compound	space group	theory	V/N [Å^3/atom]
Ir2Cu2Al3	No. 107	DFT (PBEsol)	13.0